Calculated properties

| Crystal | Space group | System | Method | Remark | Result |
|---|---|---|---|---|---|
| V2GaS4 | I41/amd | - | PET-OMat-S (machine-learned potential) | without LO-TO splitting | top optical phonon 341 cm⁻¹ |
| MgSnSi2O6 | R-3 | R3 configuration, 75% heteroatomic pairs | r2SCAN+rVV10 | - | energy of formation -2.57 eV per atom |
| Fe2AlS2 | I4/mmm | - | AM05 | - | density of states within about 0.2 eV of the Fermi level 0.301 states/eV per atom |
| NaBaZnBi | F-43m | - | DFT-HSE06 | - | calculated smallest direct gap 0.962 eV |
| NbMoC2 | P-6m2 | - | DFT-PBEsol | - | volume 10.7 Å³ per atom |
| Ti2RhNiAg2Al2 | Fmm2 | - | PET-OMat-S (machine-learned potential) | - | shear modulus (Hill average) 29.33 GPa; Young's modulus (Hill average) 81.60 GPa; highest zone-centre vibration of the computed cell 309.8 cm⁻¹; energy relative to the P-4m2 order 53.26 meV/atom; Poisson's ratio (Hill average) 0.391; longitudinal speed of sound in a polycrystal 4.797 km/s |
| PdNb2S6 | C2/m | +2.4% isotropic strain within the (010) plane | r2SCAN+D3(BJ) | - | longest distance from Pd to its first shell of neighbours 2.360 Å; strain normal to the (010) plane -0.531 % |
| Fe2CoGe | P4/mmm | - | DFT-PBEsol | - | density of states within about 0.2 eV of the Fermi level 0.878 states/eV per atom; mean Fermi velocity 1.863 10⁵ m/s; spin polarisation near the Fermi level -60.93 %; elastic constant C11 236.5 GPa; elastic constant C12 240.5 GPa; elastic constant C13 160.9 GPa |
| NbCo6Ti5 | Cmmm | - | mBEEF | - | spin polarisation near the Fermi level 57.66 %; largest spin moment on one atom 1.461 μB |
| BaGa2GeO6 | R-3 | - | DFT-PBEsol | - | elastic constant C33 179.6 GPa; elastic constant C44 24.49 GPa; Poisson's ratio (Hill average) 0.302; longitudinal speed of sound in a polycrystal 5.783 km/s; transverse speed of sound in a polycrystal 3.078 km/s; elastic Debye temperature 427.0 K |
| MnAl2Ge | Cmcm | -1.5% isotropic strain within the (010) plane | DFT-PBEsol | - | lattice constant a 3.767 Å; lattice constant b 7.794 Å; lattice constant c 7.763 Å; density 5.291 g/cm³; mean distance to the nearest neighbour 2.458 Å; shortest distance from Al to its first shell of neighbours 2.524 Å |
| Co4ZnSi3 | R3 | - | SevenNet-l3i5 (machine-learned potential) | - | lowest optical phonon at the zone centre (negative if imaginary) 145.8 cm⁻¹ |